defect complex of an oxygen vacancy and an added nitrogen atom near the a-SiO2/a-InGaZnO4 heterointerface, at a depth of 0.8 Å in amorphous InGaZnO4 from interface 1 by HISS (remark: one site in one model; a lower structure may be missing; not checked against measurements) => E_bind of N (isolated-atom reference, positive = stable against loss of the atom), E_F at the amorphous InGaZnO4 CBM 5.44 eV